Crystal, Case, Theory, Remark, "Built-in voltage V_bi (top minus bottom electron barrier, D = 0) [V]"
parallel-plate capacitor of wurtzite-type Al0.67Sc0.33N(0001) with both Pt(111) plates grounded, "8 cation planes thick, ordered alloy with zigzag chains of the rarer cation, fcc Pt strained to fit the film, abrupt single-domain model, with W in place of the metal of the electrode's first plane at its top interface", PBEsol on r2SCAN+rVV10 geometries, "not checked against measurements; an electrode reconstructed; such voltages were far off in lab checks, mostly with the wrong sign", -0.82
"MFM capacitor at V = 0 (film: Pca21 Hf0.5Zr0.5O2 (001), both electrodes: TiN (111) with Ti termination)", "8 cation planes thick, ordered alloy, rock-salt TiN strained to fit the film, abrupt single-domain model, polarization counted from cubic fluorite, with 1 O added for each outermost cation at its top interface", r2SCAN+rVV10, "not checked against measurements; a band edge is near the Fermi level in r2SCAN+rVV10, so carriers may spill into the film; electrons in the film probably pin an interface's barrier; such voltages were far off in lab checks, mostly with the wrong sign", 0.35
a shorted capacitor of wurtzite AlN (0001) between Pt(111) electrodes, "8 cation planes thick, fcc Pt strained to fit the film, single domain, with 1/3 F added for each outermost cation at its top interface", r2SCAN+rVV10, "not checked against measurements; an electrode reconstructed; an interface reacted; such voltages were far off in lab checks, mostly with the wrong sign", -0.54
"MFM capacitor at V = 0 (film: Pca21 Hf0.5Zr0.5O2 (001), both electrodes: RuO2 (100) with O termination)", "8 cation planes thick, ordered alloy, rutile RuO2 strained to fit the film, abrupt single-domain model, polarization counted from cubic fluorite, with 1 O added for each outermost cation at its top interface", RPBE on r2SCAN+rVV10 geometries, "not checked against measurements; carriers spilled into the film in r2SCAN+rVV10, so barriers and fields reflect a pinned band edge, not the interface; sensitive to spin; such voltages were far off in lab checks, mostly with the wrong sign", 1.61
"MFM capacitor at V = 0 (film: Pca21 HfO2 (001), both electrodes: TiN (111) with Ti termination)", "8 cation planes thick, rock-salt TiN strained to fit the film, abrupt single-domain model, polarization counted from cubic fluorite, with 1/2 O added for each outermost cation at its top interface", LDA on r2SCAN+rVV10 geometries, "not checked against measurements; such voltages were far off in lab checks, mostly with the wrong sign", -0.21
orthorhombic (Pca2_1) HfO2(111) ferroelectric capacitor with Ru(0001) electrodes at zero bias, "6 cation planes thick, hcp Ru strained to fit the film, abrupt single-domain model, polarization counted from cubic fluorite, with 1/2 O removed and 1/2 N added for each outermost cation at its top interface", LDA on r2SCAN+rVV10 geometries, "not checked against measurements; such voltages were far off in lab checks, mostly with the wrong sign", -0.17
short-circuited TiN(111)/AlN(0001)/TiN(111) capacitor with a wurtzite film and Ti-terminated electrodes, "8 cation planes thick, rock-salt TiN strained to fit the film, abrupt single-domain model, with 1/3 N added for each outermost cation at its top interface", LDA on r2SCAN+rVV10 geometries, "not checked against measurements; such voltages were far off in lab checks, mostly with the wrong sign", 0.62
parallel-plate capacitor of wurtzite-type Al0.67Sc0.33N(0001) with both Mo(110) plates grounded, "8 cation planes thick, ordered alloy with zigzag chains of the rarer cation, bcc Mo strained to fit the film, abrupt single-domain model, with Ta in place of the metal of the electrode's first plane at its top interface", PBEsol on r2SCAN+rVV10 geometries, "not checked against measurements; such voltages were far off in lab checks, mostly with the wrong sign", -0.14